With HSE, we obtain for a single oxygen vacancy near the interface between (100)-oriented orthorhombic HfO2 and the amorphous SiO2 beneath it (4.5 Å into the orthorhombic HfO2 from interface 2, at a site bonded to 3 Hf) (remark: one site in one model; this method missed its lab check) an ε(+2/+1) − E_VBM (orthorhombic HfO2) of 3.54 eV, a (+2/+1) charge transition level relative to the o-HfO2 CBM, measured downward of 2.49 eV, a (+2/+1) charge transition level above the a-SiO2 VBM of 3.95 eV, an Ec − E(+2/+1), amorphous SiO2 of 3.53 eV, an ε(+1/0) − E_VBM (orthorhombic HfO2) of 4.04 eV and a (+1/0) charge transition level relative to the o-HfO2 CBM, measured downward of 1.99 eV.